DFT results

polar Pca2₁ orthorhombic HfO2, (011) film at +1% in-plane biaxial strain, single-domain switching, cross-plane oxygen motion through Pbcm / LDA (remark: not checked against measurements) / polarisation switching barrier 167.8 meV per formula unit / spontaneous polarization Ps (half the switched charge along c) 68.3 μC cm⁻²
non-crystalline In–Ga–Zn oxide with [In]:[Ga]:[Zn] = 1:1:2, In atom (neighbours O at 2.09, 2.10, 2.12, 2.18 and 2.21 Å; nearest metal Zn at 3.20 Å; 3.52 Å from the defect) at an O vacancy (charge +2; the missing O was bonded to 1 In, 1 Ga and 2 Zn; nearest metals Zn at 2.4 Å, Zn at 2.4 Å, Ga at 2.6 Å, Zn at 3.3 Å and Ga at 3.4 Å) / HSE06 ΔSCF on r2SCAN geometries (remark: not checked against measurements; a learned potential made the glass; includes a lasting rearrangement of the glass; without the cell's charged background, about 0.2 eV higher per unit of positive charge) / In 3d BE shift vs. mean In BE of the defect-free film -0.45 eV
formation of [Cu(NO3)(H2O)3] from [Cu(H2O)4]⁺ and NO3⁻ in aqueous solution with loss of H2O, ligand, in any protonation state: nitrate / ωB97M-V/SMD//B3LYP-D4 with 12 explicit outer waters plus a DLPNO-CCSD(T) correction found without them (remark: the same calculation in ωB97M-V/SMD missed its lab check; the method's mean absolute error on like measurements is 2.3 log units) / log10 of the stability constant at 25 °C 0.5
interstitial H in amorphous In2O3, 180-atom sample no. 2 / HISS (remark: a learned potential made the glass; the activation energy is too high, to judge by measurements) / long-range diffusion barrier relative to the most stable site, q = +1 1.47 eV
3C-silicon carbide in No. 216, interstitial gold atom (Au_i) / r2SCAN with HSE06 band edges (remark: a lower state may be missing) / highest stable defect charge state 1 e / lower end of the stable charge-state range 0.00 e
manganese diffusion along the Σ11 (113)[1-10] symmetric tilt grain boundary in face-centered cubic copper / PBEsol (remark: the same calculation in r2SCAN missed its lab check) / Em of the substitutional Mn–Cu vacancy pair along [1-10] 0.47 eV / Em of the substitutional Mn–Cu vacancy pair along [33-2] 0.98 eV
a regular As-As bond near the interface of Al2O3 on As-terminated In0.5Ga0.5As(001), 1.2 Å into the In0.5Ga0.5As from interface 2, the lower As-terminated (001) face of In0.5Ga0.5As against Al2O3, total charge 0, reaction: As-As + H2O → As-OH + H-As / r²SCAN (remark: one path at one site in one model; an end point may not be fully relaxed; the path dips below its start; not checked against measurements) / EIS relative to neutral site + H2O(g) -0.21 eV
H-covered Si(001)-2×1, reaction Ga(CH3)3(g) + H* → Ga(CH3)2* + CH4(g) (exchange with a surface group; the two bonds swap partners) at a surface Si atom, 2.36 nm² cell / RPBE//r2SCAN+rVV10 (remark: not checked against measurements) / reactant Ead (negative for exothermic adsorption) 0.26 eV / E_rxn (non-interacting reactants to non-interacting products) -0.62 eV / pre-desorption reaction energy E_rxn (vs. separated reactants) -0.38 eV / ΔE for desorption of the volatile product -0.24 eV
amorphous oxide of Ga and Zn in the atomic ratio 2:1, Zn atom (bonded to 4 O; 2.50 Å from the defect) at interstitial H (charge +1; as a hydroxyl; nearest metals Ga at 2.4 Å, Zn at 2.5 Å, Zn at 2.5 Å, Ga at 2.7 Å and Ga at 2.8 Å) / HSE06 on r2SCAN geometries (remark: such values missed their lab check; a learned potential made the glass) / ⁶⁷Zn quadrupolar coupling constant C_Q 21.4 MHz
the gas-phase reaction Rh(hfac)(CO)2 → Rh(CO)2 + hfac, hfac: hexafluoroacetylacetonato / ωB97M(2)//PBE0-D3(BJ) (remark: not checked against measurements) / bond dissociation energy at 298 K (as an enthalpy) 453.6 kJ/mol
the first intermediate in the aqueous cleavage of the Si-N bond of Si(NH2)3-NHSiH3 (a cluster model of silicon nitride) by HF, 3 further explicit waters, etchant at 1 mol/L, associative path; at this point: adduct / ωB97M-V/SMD//B3LYP-D4 / Wiberg index of the scissile Si–N bond to the leaving group 0.74 / central Si atomic charge (IAO) 1.77 e / IAO partial charge of the leaving nitrogen atom -1.18 e / Si–F Wiberg index for the newly created bond 0.47
gas-phase reaction Y(triaz)3 → Y(triaz)2 + triaz, triaz: 1,3-diisopropyltriazenido / a collision-limit estimate on r2SCAN-D4//PBE0-D3(BJ) (remark: not checked against measurements; the functionals disagree widely) / log10 of an upper bound on the high-pressure rate constant in s⁻¹ at 200 °C -25.5 / log10 of an upper bound on the high-pressure rate constant in s⁻¹ at 300 °C -16.8 / log10 of an upper bound on the high-pressure rate constant in s⁻¹ at 400 °C -10.7
a-Al2O3 with an OH site density of 7.2 sites/nm², MoO2Cl2 adsorbed on a full inhibitor layer of dichlorodimethylsilane (bound by SiMe2Cl2 + H* → SiC2H6Cl* + HCl; 3.6 per nm²), less one molecule per cell,, 1.11 nm² periodic slab, gas held at 10 Pa / transition-state theory on ωB97M-V//r2SCAN+rVV10 (remark: not checked against measurements; one patch of a glass that a learned potential made; the slab has a lower form; with estimated vibrations) / log10(θ) at adsorption-desorption equilibrium for the intact molecule, 400 °C, reactions ignored -8.2
non-crystalline In–Ga–Zn oxide with [In]:[Ga]:[Zn] = 3:2:1, O atom (bonded to 2 In, 1 Ga and 1 Zn at 1.90 to 2.20 Å), undefected host, quenched structure no. 2 / r²SCAN (remark: such values missed their lab check; a learned potential made the glass) / ¹⁷O QCC (C_Q) 1.52 MHz / quadrupolar asymmetry 0.71
bare TiN(100) versus amorphous SiO2 with 4.1 OH per nm², initial uptake of tricarbonyl(trimethylenemethane)ruthenium after the inhibitor hexafluoroacetylacetone (enol) (100 Pa; a layer with a one-molecule gap in each cell wherever it stays), precursor at 10 Pa / transition-state theory on rev-vdW-DF2//r2SCAN+rVV10 (no better than guessing on published processes) (remark: this method missed its lab check on sticking probabilities; first steps on ideal surfaces, not a film's selectivity; one patch of a glass that a learned potential made; the limits are for a further step that takes 1 s or no time; the reference surface relaxed to a lower form; the slab has a lower form; this approach missed its lab check on selectivity; uptake on TiN(100) is rough) / lower limit of log10(uptake rate on TiN(100) / uptake rate on SiO2) at 150 °C -19.3 / lower limit of log10(uptake rate on TiN(100) / uptake rate on SiO2) at 250 °C -18.1 / lower limit of log10(uptake rate on TiN(100) / uptake rate on SiO2) at 350 °C -17.1 / log10 of the TiN(100)/SiO2 uptake rate ratio, upper limit, at 150 °C -12.2 / log10 of the TiN(100)/SiO2 uptake rate ratio, upper limit, at 250 °C -7.8 / log10 of the TiN(100)/SiO2 uptake rate ratio, upper limit, at 350 °C -4.6
amorphous InGaZnO4 with a low mass density of 4.75 g cm⁻³, O atom (bonded to 1 In, 1 Ga and 1 Zn; 3.91 Å from the defect) at interstitial H (charge +1; as a hydroxyl; nearest metals Zn at 2.4 Å, Ga at 2.5 Å, Zn at 2.7 Å, Zn at 3.3 Å and Zn at 3.3 Å) / r²SCAN (remark: such values missed their lab check; a learned potential made the glass; includes a lasting rearrangement of the glass) / ¹⁷O QCC (C_Q) 6.18 MHz / quadrupolar asymmetry 0.33
hydrogenated amorphous silicon carbonitride (a-SiCN:H, 39 at.% H, Si36N22C28H54 cell), reaction Si-CH3 + HCl → Si-Cl + CH4 of one molecule with one Si-CH3 bond, initial state with the molecule next to the bond, one site chosen for a low-lying TS, bond length 1.87 Å, attacked Si neighbors: 1 N + 3 C, leaving C neighbors: 3 H + 1 Si, angles to the bond: 111°, 111°, 112° / r2SCAN+rVV10 (remark: the glass is a bond-switching model) / d(Si–C) between the attacked and leaving atoms 1.88 Å / d(Si–Cl) between the attacked atom and the Cl from the molecule 4.38 Å / internuclear distance r from the transferred H to the Cl of the attacking molecule 1.28 Å / distance between the leaving C and the transferred H 2.75 Å
NdAlO3 in R-3c / LDA (remark: functionals give different space groups) / static dielectric constant ε0 (at 0 K) 22.6
Se vacancy near the interface of amorphous HfO2 on monolayer WSe2, 1L-WSe2 side of interface 1, defect-interface separation 1.6 Å / HSE06+D3(BJ) (remark: one site in one model; this method missed its lab check) / ε(0/-1) − E_VBM (monolayer WSe2) 1.13 eV / ε(-1/-2) − E_VBM (monolayer WSe2) 1.66 eV
Mo self-diffusion along the Σ3 (110) twist grain boundary in bcc Mo / r²SCAN (remark: this method missed its lab check) / activation energy for diffusion along [1-12] (including any defect formation energy) 3.87 eV / activation energy for diffusion along [1-1-1] (including any defect formation energy) 3.67 eV / change in diffusion activation energy from bulk to boundary (direction of lowest activation energy) -0.75 eV
amorphous HfO2 film on amorphous Al2O3, Al atom (bonded to 4 O at 1.71 to 1.72 Å; 2.2 Å from the defect's centre; 1.5 Å into the amorphous Al2O3 from the interface) at an O vacancy (charge +2; 1.9 Å into the amorphous Al2O3 from the interface) in a stack / HSE06 ΔSCF (remark: atoms' shifts narrowly missed their lab check; one small model of the interface; includes a wider rearrangement of the stack; the frozen core made Al's shifts 12% off in test molecules) / Al 2p binding energy shift with respect to the same atom without the defect 0.31 eV
elementary step *CH3CHCH → *CH3CCH + *H on tetragonal-phase MoSi2(110) with mixed Mo/Si termination / rev-vdW-DF2 (remark: not checked against measurements) / energy change of the surface reaction, each species adsorbed on its own -0.41 eV
amorphous HfOF2, reaction HfBr* + F* + HBr(g) → HfBr2* + HF(g) at a top Hf atom (originally bonded to 6 F), 1.39 nm² cell / r2SCAN+rVV10 (remark: not checked against measurements; one site of one small amorphous model) / ΔE of ligand uptake 0.09 eV
Hf adsorbed on free-standing single-layer 2H-MoS2 / r2SCAN+rVV10+SOC (remark: the same atoms are lower as another defect; such values missed their lab check) / trap level Et − Ev (0/−) 2.01 eV / trap depth Ec − Et (0/−) -0.28 eV / (0/-1) charge transition level relative to the vacuum level -4.11 eV